First-principles data

We ran r2SCAN meta-GGA on Bi2Pd8Sc in Immm, no. 71 and found that its ρλ figure of merit along the worst transport axis is 29.1 ×10⁻¹⁶ Ω m².